{"compound": "dissociative electron attachment to gas-phase RhCl2(OH) forming OH⁻ and RhCl2", "method": "B2GP-PLYP-D3(BJ)//ωB97X-D3(BJ)", "remark": "not checked against measurements; a ground state's spin is unsure", "0 K thermochemical threshold energy [eV]": 0.66}
{"compound": "4H-SiC", "system": "Ta(i) defect", "method": "r2SCAN with HSE06 band edges", "remark": "a lower state may be missing; spin-orbit coupling matters here, and is left out; less sure for a partly filled d or f shell; an unsure finite-size correction; the host's gap may be too narrow", "(+4/+3) charge transition level above the VBM [eV]": 0.36, "(+4/+3) charge transition level below the CBM [eV]": 2.77, "(+3/+2) charge transition level above the VBM [eV]": 1.14, "(+3/+2) charge transition level below the CBM [eV]": 1.99}
{"compound": "amorphous Ga-Zn-O with Ga:Zn = 1:5", "system": "Zn atom (with a share of the trapped electrons; neighbours O at 1.95, 2.08 and 2.09 Å; nearest metal Zn at 2.49 Å; 1.3 Å from the defect) at an O vacancy (charge 0; the missing O was bonded to 1 Ga and 3 Zn; nearest metals Zn at 1.3 Å, Zn at 1.6 Å, Zn at 1.8 Å, Ga at 2.3 Å and Zn at 3.3 Å)", "method": "r2SCAN", "remark": "such values missed their lab check; a learned potential made the glass", "electric quadrupole interaction constant C_Q(⁶⁷Zn) [MHz]": -21.8, "quadrupolar asymmetry parameter ηQ": 0.51}
{"compound": "reaction Ni(CH2CHCH2)Cp(g) + 2/3 Si3H8(g) → NiSi2(s) + CpH(g) + CH3CHCH2(g) + 5/3 H2(g)", "method": "CCSD(T) with measured sublimation enthalpies and rev-vdW-DF2's formation energy of the solid", "reaction enthalpy at 298 K [eV]": -2.28}
{"compound": "clean Mo(110) surface", "system": "surface Mo atom (bonded to 10 Mo, and to Si of the adsorbate; 0.1 Å below the adsorbate-free surface's top heavy atom) beside the adsorbed product of the step SiCl4 → SiCl3* + Cl*, coverage 0.89 per nm²", "method": "PBEsol ΔSCF on r2SCAN+rVV10 geometries", "remark": "its lab check passed, but had no case like this; the product may have lower forms", "binding energy of the Mo 3d5/2 photoemission line (zero at the Fermi level, calibrated using one measured line) [eV]": 227.43, "XPS chemical shift of Mo 3d5/2 from the substrate component [eV]": -0.47}
{"compound": "clean monoclinic HfO2(001) surface", "system": "C atom (in C2H6Al; bonded to 3 H and Al) of reacted AlMe3 (split into C2H6Al (on Hf and O) and CH3 (on Hf)), coverage 0.95 per nm²", "method": "PBEsol ΔSCF on r2SCAN+rVV10 geometries", "remark": "not checked against measurements; the surface is metastable, as it has a lower form; other products may be lower", "C 1s core-electron binding energy shift (ΔCEBE) relative to C attached to 3 H and Al in an isolated Al(CH3)3 molecule [eV]": -0.49}
{"compound": "a-InGaZnO4 (cooling rate 3 K/ps)", "system": "O atom (bonded to 1 In, 1 Ga and 1 Zn at 1.80 to 2.02 Å), defect-free, quenched sample 5", "method": "LAK on r2SCAN geometries", "remark": "such values missed their lab check; a learned potential made the glass", "oxygen-17 quadrupolar coupling C_Q [MHz]": 5.06}
{"compound": "SiO2/GaN system (polar GaN orientations)", "system": "Ga atom (bonded to 4 N at 1.94 to 1.97 Å; 3.0 Å from the defect's centre; 5.9 Å into the GaN from the interface at the Ga face (0001) of GaN) at interstitial H (charge +1; 4.7 Å into the GaN from the interface at the Ga face (0001) of GaN) in a stack", "method": "HSE06", "remark": "one small model of the interface", "IAO partial charge on Ga in the ground state [e]": 0.86}